Calculated properties

1. PtGe<sub>2</sub>(110) slab (Pnnm, orthorhombic): DFT (r2SCAN) γ<sub>surf</sub> 0.99 J/m^2
2. aluminate sodalite Ca<sub>4</sub>Al<sub>6</sub>O<sub>12</sub>Te(321) slab: DFT (r2SCAN) (remark: may be polar) γ<sub>surf</sub> 1.35 J/m^2
3. Pt<sub>2</sub>Ge<sub>3</sub>(201) slab (Pnma, orthorhombic): DFT (r2SCAN) γ<sub>surf</sub> 1.15 J/m^2
4. Nb<sub>4</sub>NiGe(001) slab (P4/mcc, tetragonal), spin-unpolarized: DFT (r2SCAN) γ<sub>surf</sub> 2.52 J/m^2
5. LaPtSi<sub>2</sub>(100) slab (Cmcm, orthorhombic): DFT (r2SCAN) γ<sub>surf</sub> 1.43 J/m^2
6. K<sub>3</sub>Se<sub>5</sub>(011) slab (P1, triclinic): DFT (r2SCAN) γ<sub>surf</sub> 0.16 J/m^2
7. olivine-type Ca<sub>2</sub>SiSe<sub>4</sub>(010) slab: r²SCAN+rVV10 γ<sub>surf</sub> 0.69 J/m^2
8. rocksalt CaS(100) slab: DFT (r2SCAN) γ<sub>surf</sub> 0.51 J/m^2
9. PrAgAl<sub>2</sub>(11-23) slab (R-3m, rhombohedral): DFT (r2SCAN) γ<sub>surf</sub> 1.25 J/m^2
10. Zn<sub>2</sub>SeS(112) slab (P-4m2, tetragonal): r²SCAN+rVV10 γ<sub>surf</sub> 0.61 J/m^2
11. Bi<sub>2</sub>TeSe<sub>2</sub>(0001) slab (R3m, rhombohedral): r²SCAN+rVV10 γ<sub>surf</sub> 0.17 J/m^2
12. Ge3Te4 (R-3m), (0001) surface: DFT (r2SCAN) γ<sub>surf</sub> 0.06 J/m^2
13. LaCuOS(103) slab (P4/nmm, tetragonal): DFT (r2SCAN) γ<sub>surf</sub> 0.78 J/m^2
14. Ti<sub>6</sub>IrGa(211) slab (Pm-3, cubic): DFT (LDA) γ<sub>surf</sub> 2.31 J/m^2
15. GaS(0001) slab (R3m, rhombohedral): r²SCAN+D4 γ<sub>surf</sub> 0.13 J/m^2
16. CuHg2AlTe4 (Pmn21), (100) surface: r²SCAN+rVV10 γ<sub>surf</sub> 0.34 J/m^2